Calculated properties

* rhombohedral MnPaF6 (R-3, No. 148): r²SCAN+U valence-band separation E_v1 − E_v2 within the VBM spin channel 2.50 eV
* Ba3In2PuO9 (P-3m1): r²SCAN valence-band separation E_v1 − E_v2 within the VBM spin channel 0.45 eV
* monoclinic K2MgNp2S6 (C2/m, No. 12): r²SCAN+rVV10 valence-band separation E_v1 − E_v2 within the VBM spin channel 0.00 eV
* K2NpSnSe4 (P2/m): r²SCAN+rVV10 valence-band separation E_v1 − E_v2 within the VBM spin channel 0.50 eV
* monoclinic CaLaV2O6 (Pm, No. 6): r²SCAN+U valence-band separation E_v1 − E_v2 within the VBM spin channel 0.29 eV
* Ca4RuO6 (R-3c): r²SCAN valence-band separation E_v1 − E_v2 within the VBM spin channel 0.72 eV
* monoclinic Gd4Po3S4 (C2/m, No. 12): r²SCAN+rVV10 valence-band separation E_v1 − E_v2 within the VBM spin channel 0.32 eV
* trigonal RbCaNpBr6 (P-31c, No. 163): r²SCAN+rVV10 valence-band separation E_v1 − E_v2 within the VBM spin channel 0.00 eV, separation of the valence-band edges of the two spin channels 2.17 eV
* Mg4MnN4 (P-1): r²SCAN valence-band separation E_v1 − E_v2 within the VBM spin channel 1.05 eV
* orthorhombic Pr2PuN4 (Pbam, No. 55): r²SCAN valence-band separation E_v1 − E_v2 within the VBM spin channel 0.00 eV
* triclinic Cu3Nb2O8 (P-1, No. 2): r²SCAN valence-band separation E_v1 − E_v2 within the VBM spin channel 0.07 eV
* MgMoF6 (P-31c): r²SCAN+U valence-band separation E_v1 − E_v2 within the VBM spin channel 0.00 eV